{"compound": "otherwise H-terminated Si(001)-(2×1)", "system": "reaction GeCl2(g) → GeCl2* (addition to dangling bonds; the Ge atom bridges the two sites) at the two atoms of one dimer (bare Si and bare Si), lateral cell area of 2.36 nm²", "method": "transition-state theory on r²SCAN+rVV10", "remark": "this method missed its lab check on barriers; a barrierless path may exist; a lower path may exist", "log k (base 10, s⁻¹) referenced to the adsorbed state, T = 400 °C": 3.1, "log k (base 10, s⁻¹) referenced to the adsorbed state, T = 600 °C": 5.3, "log k (base 10, s⁻¹) referenced to the adsorbed state, T = 800 °C": 6.7, "log k (base 10, s⁻¹) referenced to the adsorbed state, T = 1000 °C": 7.6}
{"compound": "amorphous SiO2 slab with an areal density of 4.1 OH per nm²", "system": "etch step (*O)2SiF2 + HF(g) + H2O(g) → (*O)SiF3 + *OH + H2O(g) (HF breaking the Si-O back bond, with H2O as the proton's relay; once the site has reacted with 1 HF), starting geometry around one Si atom: Si-F bonds of 1.57 and 1.58 Å, Si-O bonds of 1.59 and 1.61 Å, in a cell of 1.45 nm²", "method": "transition-state theory on ωB97M-V//r²SCAN+rVV10 with a CCSD(T) cluster correction", "remark": "r2SCAN+rVV10 missed its lab check on barriers; one patch of a glass that a learned potential made; one site of one small amorphous model; the products lie above the transition state; the surface is metastable, as it has a lower form", "common logarithm of the elementary-step rate constant in s⁻¹ at 25 °C, referenced to the adsorbed state": 0.0, "common logarithm of the elementary-step rate constant in s⁻¹ at 250 °C, referenced to the adsorbed state": 4.7, "common logarithm of the elementary-step rate constant in s⁻¹ at 600 °C, referenced to the adsorbed state": 7.1}
{"compound": "otherwise H-covered Si(001)-2×1", "system": "reaction SiCl3* + H* → SiCl2* + HCl(g) (elimination from an adsorbed fragment; the group's Cl leaves with the other site's H, and its Si atom bonds to that site) at the two atoms of one dimer (Ge-SiCl3 and Ge-H), 2.36 nm² cell", "method": "transition-state theory on rev-vdW-DF2//r²SCAN+rVV10", "remark": "not checked against measurements", "lg(k/s⁻¹) at 400 °C": -4.7, "lg(k/s⁻¹) at 600 °C": -0.3, "lg(k/s⁻¹) at 800 °C": 2.4, "lg(k/s⁻¹) at 1000 °C": 4.3}
{"compound": "hydroxylated monoclinic HfO2(001) with 7.6 bridging OH/nm²", "system": "reaction O-H* + O-Hf(NEtMe)3* → (O)2Hf(NEtMe)2* + HNEtMe (later ligand exchange; following O-H* + Hf(NEtMe)4 → O-Hf(NEtMe)3* + HNEtMe; the grafted Hf is bonded to two O and one OH of the surface), lateral cell area of 1.06 nm²", "method": "transition-state theory on rev-vdW-DF2//r²SCAN+rVV10", "remark": "r2SCAN+rVV10 missed its lab check on barriers", "lg(k/s⁻¹) at 100 °C": 8.4, "lg(k/s⁻¹) at 200 °C": 9.4, "lg(k/s⁻¹) at 300 °C": 10.0, "lg(k/s⁻¹) at 400 °C": 10.4}
{"compound": "4H-SiC(000-1) that is otherwise covered with H", "system": "reaction CH3* → CH2* + H* (decomposition of an adsorbed fragment; the group's H moves to a surface C atom that is two bonds from its site) at two neighbouring top atoms (C-CH3 and bare C), lateral cell area of 0.98 nm²", "method": "transition-state theory on ωB97M-V//r²SCAN+rVV10", "remark": "r2SCAN+rVV10 missed its lab check on barriers", "lg(k/s⁻¹) at 1100 °C": 8.0, "lg(k/s⁻¹) at 1350 °C": 8.8, "lg(k/s⁻¹) at 1600 °C": 9.4}
{"compound": "hydroxylated α-Al2O3(0001), with 5.1 terminal OH and 5.1 bridging OH per nm²", "system": "etch step *Al + *OH + HF(g) → *Al-F + H2O(g) (HF turning OH into H2O), 1.37 nm² cell", "method": "transition-state theory on RPBE//r²SCAN+rVV10", "remark": "not checked against measurements; the products lie above the transition state", "common logarithm of the elementary-step rate constant in s⁻¹ at 25 °C, referenced to the adsorbed state": 8.9, "common logarithm of the elementary-step rate constant in s⁻¹ at 250 °C, referenced to the adsorbed state": 10.4, "common logarithm of the elementary-step rate constant in s⁻¹ at 600 °C, referenced to the adsorbed state": 11.2}
{"compound": "otherwise clean AlN(11-20)", "system": "reaction OH* → O* + H* (decomposition of an adsorbed fragment; the group's H moves to a surface N atom that is three or more bonds from its site, and its O atom bonds to a surface Al atom that is two bonds from its site) at two bonded surface atoms (Al-OH and N-H), lateral cell size 1.07 nm²", "method": "transition-state theory on rev-vdW-DF2//r²SCAN+rVV10", "remark": "r2SCAN+rVV10 missed its lab check on barriers", "log₁₀[k(1100 °C)/s⁻¹] for the barrier-crossing step": 7.9, "log₁₀[k(1350 °C)/s⁻¹] for the barrier-crossing step": 8.6, "log₁₀[k(1600 °C)/s⁻¹] for the barrier-crossing step": 9.1}